DFT results

hexagonal BaSi2 in P6/mmm, crystal structure from r2SCAN by DFT-r2SCAN (remark: the lattice has imaginary phonons at 295 K in one or more functionals) → mean Fermi velocity 7.02 ×10⁵ m/s